DFT results

compound; space group; theory; result
Sc6RuGa2; P-62m; r²SCAN; "distance between the nearest scandium and ruthenium atoms 2.66 Å; distance between the nearest scandium and gallium atoms 2.91 Å"
tetragonal Ca4AsS2Br; #139; HSE; theoretical band gap 2.15 eV
tetragonal Pa2Ac3N5S2; #139; r²SCAN; theoretical band gap 1.21 eV
monoclinic CdCeK2S4; #10; r2SCAN+rVV10; electron effective mass along [010] 12 m_0
monoclinic Sc3Se4; #12; r²SCAN; "unscreened plasma frequency 3.05 eV; Fermi-surface rms average of v_F 4.88 ×10⁵ m/s; product of resistivity and mean free path 26.7 ×10⁻¹⁶ Ω m²; min. plasma freq. 2.63 eV; ħω_p (max) 3.46 eV; ρλ along the most favorable axis 20.3 ×10⁻¹⁶ Ω m²"
Sm4N2S3; C2/m; r²SCAN; "elastic stiffness constant C44 45.8 GPa; elastic stiffness constant C55 28.0 GPa; elastic stiffness constant C66 59.4 GPa; elastic stiffness constant C15 -16.5 GPa; elastic stiffness constant C25 -9.6 GPa; elastic stiffness constant C35 -4.8 GPa"
cubic ZnAg2Zr; #216; r²SCAN; "per-atom electron population of the occupied Zr(4d) states 3.6; DOS-weighted average of E − E_F over occupied Zr 4d states -1.88 eV; per-atom electron population of the occupied Ag(4d) states 9.8; DOS-weighted average of E − E_F over occupied Ag 4d states -5.07 eV; per-atom electron population of the occupied Zn(3d) states 9.9; DOS-weighted average of E − E_F over occupied Zn 3d states -7.39 eV"
Er-124 (Cu4ErBa2O8); -; r²SCAN; average volume per atom 13.3 Å³/atom
monoclinic In3Ag2Y2; #12; r²SCAN; "absorptive part of the interband relative permittivity at 0.5 eV 62; absorptive part of the interband relative permittivity at 0.75 eV 47; absorptive part of the interband relative permittivity at 1 eV 38; absorptive part of the interband relative permittivity at 1.25 eV 32; absorptive part of the interband relative permittivity at 1.5 eV 26; absorptive part of the interband relative permittivity at 2 eV 19"
Mg5Zn; Cm; r²SCAN; "absorption cross section per unit volume of a small sphere in water from 400 to 700 nm 4.3 μm²/μm³; absorption cross section per unit volume of a small sphere in water from 700 to 1350 nm 1.2 μm²/μm³"
cubic ScSr2AsO6; #225; HSE; theoretical band gap 5.25 eV
monoclinic Pd4MnTi; #12; r²SCAN; "average Bader volume per Ti atom 9.5 Å^3; average Bader volume per Mn atom 11.2 Å^3; average Bader volume per Pd atom 17.2 Å^3"